crystal; space group; case; theory; remark; result; measured
Ag2Te; Cmcm; -; r2SCAN meta-GGA; -; "directional harmonic mean hole mass ⟨1/m_h*⟩⁻¹ 0.293 m_e; arithmetic mean of the Voigt and Reuss shear moduli 10.39 GPa; Young's modulus (Voigt–Reuss–Hill average) 27.80 GPa; v_t (polycrystal) 1.208 km s⁻¹; θ_D from the mean sound velocity 135.1 K"; "Ag2Te (α, monoclinic, P21/c): Debye temperature 150 K (80 K); Ag2Te (β, Fm-3m): hole mass 1.5 m_e"
Nb9AsO25; P4/n; -; HSE06 hybrid DFT; -; cell volume per atom 13.4 Å³/atom; -
Ba2InGaO5; Cm; +1% equibiaxial strain in (001); mBJ; -; average electron effective mass 0.44 m_e; -
Cs2Hg2Te3; C2/m; +4.5% [100]/[010] shear strain; HSE06 hybrid DFT; -; "theoretical lowest direct band-gap energy E_dir 0.981 eV; strain-induced change in total energy 2.059 meV/atom; σ_shear 0.331 GPa"; -
Cu2ScIn5P4S4; I-42m; -; HSE06 hybrid DFT; -; theoretical VBM–CBM gap 1.51 eV; -
1T-ZrTe2; -; +2% [11-20] uniaxial strain; v2-sregTM; -; "electronic density of states near the Fermi level (within about 0.2 eV) 0.256 states/eV per atom; average electron speed at the Fermi level 3.807 10⁵ m/s"; -
BaIrGeO6; P312; -; r2SCAN meta-GGA; -; "DOS spin polarization near E_F 79.95 %; largest local magnetic moment (spin contribution) 1.535 μ_B"; -
Hf2S2SeTe; P21/m; on the lattice of Pt2S2SeTe; BEEF-vdW; -; "reflectance at 589 nm 41.32 %; index of refraction at 589 nm 3.642; imaginary part of the refractive index at 589 nm 1.810; index of refraction at 193 nm 1.976; imaginary part of the refractive index at 193 nm 2.156"; -
Ta2MnRu; P4/mmm; -; GGA-PBEsol; -; net spin moment 0.02 Bohr magnetons per atom; -
Pd7Al3; C2/m; -; r2SCAN meta-GGA; -; cell volume per atom 14.4 Å³/atom; -
Ge3Sn8C; P3m1; +3% biaxial strain in the (0001) plane, other dimensions held; rMS-RPBEl; -; electronic density of states near the Fermi level (within about 0.4 eV) 0.178 states/eV per atom; -
Al2TeO6; P-31m; +1.5% biaxial strain in the (11-20) plane; GGA-PBEsol; -; theoretical VBM–CBM gap 1.46 eV; -
Zr2Si; I4/mcm; -; OFR2; -; formation energy per atom -0.80 eV atom⁻¹; formation enthalpy -208.5 kJ/mol (tetragonal)
PdSnSe4; C2/m; initial space group P-1; PBE0; -; theoretical lowest direct band-gap energy E_dir 1.423 eV; -
In3As2Sb; P-3m1; -; r2SCAN meta-GGA; -; "a-axis lattice constant 4.064 Å; unit-cell edge length c 10.38 Å; density 6.889 g/cm³; average nearest-neighbor distance ⟨d_NN⟩ 2.860 Å"; -
Ti2W5; Fmmm; -; EAM (force field); without LO-TO splitting; highest-frequency Γ mode without LO–TO splitting 279 1/cm; -
ordered Ta0.5Nb0.5Al3; Cmmm; -; GGA-PBEsol; -; bulk elastic modulus 136 GPa; -
Ga3AlP2SbAs; P1; at 4 GPa; HSE06 hybrid DFT; -; theoretical VBM–CBM gap 1.13 eV; -
Fe2Pt; C2/m; external pressure of 6 GPa; GGA-PBEsol; -; "a-axis lattice constant 8.889 Å; lattice constant b 2.747 Å; unit-cell edge length c 6.553 Å; density 13.62 g/cm³; average nearest-neighbor distance ⟨d_NN⟩ 2.469 Å; smallest first-neighbour distance of iron 2.406 Å"; -
Ba3In4O9; R32; -; r2SCAN meta-GGA; -; cell volume per atom 15.5 Å³/atom; -
C2H6Cl2SO; P21; external pressure of 2 GPa; PET-MAD-S 1.6+D3(BJ) (machine-learned potential); without LO-TO splitting; highest-frequency Γ mode without LO–TO splitting 3213 1/cm; -
Al2B3N3P2; I-4m2; -; PET-OMat-S (machine-learned potential); without LO-TO splitting; highest-frequency Γ mode without LO–TO splitting 948 1/cm; -
ZrAu6Al; P4/mmm; -; MACE-MPA-0 (machine-learned potential); -; bulk elastic modulus 128 GPa; -
La2PbI2; R-3m; +0.5% equibiaxial strain in (001); GW (G0W0@r2SCAN); -; theoretical VBM–CBM gap 0.64 eV; -
C2H5N3O3; Cc; -; r2SCAN+rVV10; -; average electron effective mass 2.20 m_e; -
ordered Mg0.4Zn0.6S; Imm2; -; SCAN; doubtful: it includes the strain energy of another functional's geometry; formation energy per atom -1.23 eV atom⁻¹; -
ordered CdS0.2Se0.6Te0.2; I4mm; -; GGA-PBEsol; -; cell volume per atom 23.0 Å³/atom; -
NbNi6Ge6; P6/mmm; -; r2SCAN meta-GGA; without LO-TO splitting; highest-frequency Γ mode without LO–TO splitting 354 1/cm; -
Cd3SnSeTe3; R3m; -; MACE-MPA-0 (machine-learned potential); -; cell volume per atom 28.6 Å³/atom; -
ZrMnPd6; P4/mmm; -; DFT-LDA; -; "electronic density of states near the Fermi level (within about 0.2 eV) 0.643 states/eV per atom; DOS spin polarization near E_F 22.34 %; arithmetic mean of the Voigt and Reuss shear moduli 82.45 GPa; Young's modulus (Voigt–Reuss–Hill average) 218.3 GPa; second-order elastic constant C11 273.2 GPa; second-order elastic constant C12 170.4 GPa"; -
BaLa2N2; I4/mmm; fixed BaY2N2 cell; TPSS; -; electronic density of states near the Fermi level (within about 0.2 eV) 0.436 states/eV per atom; -
Bi6In2N; Fm-3m; -; r2SCAN meta-GGA; doubtful; electronic density of states near the Fermi level (within about 0.2 eV) 0.575 states/eV per atom; -